Calculated properties

Crystal, Symmetry, Case, Method, Remark, Work function [eV]
Nb8TaTi2, -, "thin (001)-oriented layer, ca. 12 Å thick, in the ordered crystal's own setting, outermost Nb sites occupied by Sc", PBEsol, -, 3.08
WCr, -, "(001) film, about 12 Å thick", PBEsol, -, 4.38
GaAu5Sc6(010) surface, "Cmmm, #65", film thickness 21.4 Å, r2SCAN+SOC, -, 3.78
AlNi8(001) surface, "I4/mmm, #139", film thickness 5.2 Å, HISS, "doubtful: the cells may be in different spin or electronic states, so their differences needn't come from the stated change", 4.05
Zn5Pd2(100) surface, "P4/mbm, #127", film thickness 13.1 Å, PBEsol, -, 4.46
AgF2, I4/mcm, "(101) surface, 6.1 Å film", r²SCAN, -, 7.11
VTi2Ge2(100) surface, "P4/mbm, #127", film thickness 9.8 Å, r²SCAN, -, 4.01
RuCa2Si2(010) surface, "C2/m, #12", film thickness 8.5 Å, TASK, -, 2.68
SrRhGa3, I4mm, "(100) surface, 13.0 Å film", r2SCAN+SOC, doubtful: the cell's symmetry or starting geometry may have kept it from a lower structure, 3.56
ZnCaBa(110) surface, "P4/mmm, #123", film thickness 5.5 Å, SOGGA, -, 2.56
SnIn2PdPt2Y3(010) surface, "Amm2, #38", film thickness 13.3 Å, r²SCAN, -, 3.56
TaNb8, -, "(100) film, about 10 Å thick", optPBE-vdW, -, 3.87
Si2CGe(010) surface, "C2/m, #12", film thickness 7.0 Å, LDA, -, 4.90
Pd2Ge(101) surface, "I4/mmm, #139", film thickness 13.3 Å, sX-LDA, -, 4.77
FePTe, P21/c, "(001) surface, 13.7 Å film", HSE06, -, 4.74
ThPt2, I4/mmm, "(001) surface, 14.3 Å film", HSE06, doubtful, 3.68